First-principles data

When aluminum-site tin (Sn_Al) in SrGa3Al4 (P4/mmm) (substituted fraction x = 1/16) is calculated with WC (remark: doubtful: it includes the strain energy of another functional's geometry), the substitution energy E_sub is 0.34 eV.
We ran DFT-r2SCAN on mercury-site indium (In_Hg) (site 1 of 3) in Cd3Hg3S5Se (P1) (substituted fraction x = 1/9) and found that its substitution energy E_sub is -0.75 eV.
We ran DFT-r2SCAN on iron-site aluminum (Al_Fe) in FePdNi2N (P4/mmm) (substituted fraction x = 1/6) and found that its substitution energy E_sub is -1.20 eV.
When nitrogen-site carbon (C_N) (site 1 of 2) in Ti2NbMo3N6 (R3) (substituted fraction x = 1/24) is calculated with DFT-HSE06, the substitution energy E_sub is 1.28 eV.
We ran DFT-r2SCAN on oxygen-site fluorine (F_O) (3-fold site) in Rb2H2SeO2Cl4 (Cmc21) (substituted fraction x = 1/8) and found that its substitution energy E_sub is -0.09 eV.
When nickel-site vanadium (8-fold site) in Ni5Si3 (P63/mcm) (substituted fraction x = 1/20) is calculated with DFT-HSE06, the substitution energy E_sub is 0.65 eV.
We ran r2SCAN+D3(BJ)-ATM on oxygen-site chlorine (Cl_O) in KBa2BiO (P2/m) (substituted fraction x = 1/6) and found that its substitution energy E_sub is 1.50 eV.
When Ta substituting for Cu in Cu2CdSiS4 (Pmn21) (1 in 8) is calculated with DFT-r2SCAN, the substitution energy E_sub is 3.71 eV.
We ran PET-MAD-S 1.6 (machine-learned potential) on Sn substituting for Ge in pyrite-type GeN2 (Pa-3) (1 in 8) and found that its substitution energy E_sub is 0.85 eV.
When bismuth-site tantalum (Ta_Bi) in rhombohedral Bi2Te3 (R-3m) (substituted fraction x = 1/14) is calculated with PET-OMat-S (machine-learned potential) (remark: doubtful: it includes the strain energy of another functional's geometry), the substitution energy E_sub is 0.71 eV.
We ran TM on titanium-site iridium (Ir_Ti) in tetragonal SrTiO3 (I4/mcm) (substituted fraction x = 1/8) (remark: doubtful: it includes the strain energy of another functional's geometry) and found that its substitution energy E_sub is 7.85 eV.
We ran DFT-HSE06 on As substituting for Ge (site 7 of 7) in Pt5Ni3Ge7Si (Pm) (1 in 21) and found that its substitution energy E_sub is 0.35 eV.
When copper-site lead (Pb_Cu) in Cu2CrGaO4 (C2/m) (substituted fraction x = 1/8) is calculated with DFT-r2SCAN, the substitution energy E_sub is 1.41 eV.
We ran PET-OMat-S (machine-learned potential) on selenium-site phosphorus (P_Se) (3-fold site) in V2Se3 (P21/m) (substituted fraction x = 1/18) and found that its substitution energy E_sub is 0.89 eV.
We ran PET-OMAD-S (machine-learned potential) on titanium-site zirconium (Zr_Ti) in TiCuSn4 (P4/mcc) (substituted fraction x = 1/4) and found that its substitution energy E_sub is 0.08 eV.
When a bismuth substitutional (Bi_V) in bcc V (substituted fraction x = 1/32) is calculated with r2SCAN+D3(BJ)-ATM+SOC, the substitution energy E_sub is 0.54 eV.